With r2SCAN+rVV10, we obtain for KNa₄Cl₅ [I4/m] a magnetization M of 0.00 μB per atom.